First-principles data

Compound & Space group & System & Functional & Mean initial-state N 1s core-level binding energy [eV] & Largest initial-state N 1s core-level shift between any two sites [eV] \\
\hline
rhombohedral Ta$_8$WN$_9$ & R3m & element: N & r²SCAN, initial state alone & 398.44 & 0.19 \\